r2SCAN+rVV10 run on Sr₃Ge₂O₇(100) [P2₁/c] finished: specific surface energy = 1.02 J m⁻²
r²SCAN run on Pd₇Te(110) [Fm-3m] finished: specific surface energy = 1.35 J m⁻²
r²SCAN run on TmMn₆Si₆(10-10) [P6/mmm] finished: specific surface energy = 1.80 J m⁻²
r2SCAN+rVV10 run on Ta₂Be₃Zn(10-12) [P6₃/mmc] finished: specific surface energy = 3.07 J m⁻²
r²SCAN run on Ba3SrRe2O9 [P-3m1], (0001) surface finished: specific surface energy = 0.96 J m⁻²
r²SCAN run on Ca₆ZrO₈(111) [Fm-3m] finished: specific surface energy = 1.58 J m⁻²
r2SCAN+rVV10 run on AlCl₃ (aluminum chloride) [C2/m], (11-1) surface finished: specific surface energy = 0.25 J m⁻²
r²SCAN run on ScHfSbO6 [P312], (0001) surface finished: specific surface energy = 0.96 J m⁻²
r²SCAN run on tetragonal triiron boride(112) [I-4] finished: specific surface energy = 2.57 J m⁻²
r2SCAN+rVV10 run on CuSn₂Sb₃(11-21) [P3m1] finished: specific surface energy = 0.44 J m⁻²
r2SCAN+rVV10 run on AgAlSiTe₄(211) [I-4] finished: specific surface energy = 0.57 J m⁻²
r²SCAN run on wurtsalt ZnZrN2 [P3m1], (10-12) surface finished: specific surface energy = 1.42 J m⁻²
r²SCAN run on La₆MoO₁₂(0001) [R-3] finished: specific surface energy = 0.68 J m⁻²
r²SCAN run on WMn₃B₄(012) [Pm] finished: specific surface energy = 2.58 J m⁻²
r2SCAN+rVV10 run on Ag₂ZrF₇(310) [C2/c] finished: specific surface energy = 0.67 J m⁻²
r²SCAN run on ZnTe [F-43m], (331) surface (remark: may be polar) finished: specific surface energy = 0.47 J m⁻²; vs measured: ZnTe (F-43m): surface energy 0.56 J/m² ((110) face, fracture energy, fracture experiments)
r2SCAN+rVV10 run on LaCO(201) [C2/m] finished: specific surface energy = 0.78 J m⁻²
r²SCAN run on TiVFe₆(210) [P4/mmm] finished: specific surface energy = 2.60 J m⁻²
r2SCAN+rVV10 run on Bi4Te3S3 [Cm], (010) surface finished: specific surface energy = 0.55 J m⁻²
r²SCAN run on Nb₃B₂(221) [P4/mbm] finished: specific surface energy = 3.23 J m⁻²
r2SCAN+rVV10 run on chalcopyrite BeSnAs2 [I-42d], (111) surface (remark: may be polar) finished: specific surface energy = 1.07 J m⁻²
r²SCAN run on LiCaNi₂Ge₂(01-11) [P-3m1], no spin finished: specific surface energy = 1.05 J m⁻²
r²SCAN run on chalcopyrite BeSnP₂(211) (remark: may be polar) finished: specific surface energy = 1.07 J m⁻²
r²SCAN run on RhCd2Pb [Fm-3m], (111) surface (remark: perhaps lowered by a distortion) finished: specific surface energy = 0.17 J m⁻²
r²SCAN run on monoclinic iron germanide(31-2) finished: specific surface energy = 1.32 J m⁻²
r²SCAN run on LaNiSi2 [Cmcm], (131) surface, no spin finished: specific surface energy = 1.26 J m⁻²
r²SCAN run on wurtzite-derived Mg2SbN3 [Cmc21], (100) surface finished: specific surface energy = 1.41 J m⁻²
r²SCAN run on ScReAl(011) [Imma] finished: specific surface energy = 1.91 J m⁻²
r2SCAN+rVV10 run on La3SnO [Pm-3m], (100) surface finished: specific surface energy = 0.99 J m⁻²
r²SCAN run on orthorhombic zinc germanium nitride(010) finished: specific surface energy = 1.87 J m⁻²
r2SCAN+rVV10 run on CaIn [I4/mmm], (112) surface finished: specific surface energy = 0.86 J m⁻²
r2SCAN+rVV10 run on HgBeS₂(001) [I-42d] finished: specific surface energy = 0.72 J m⁻²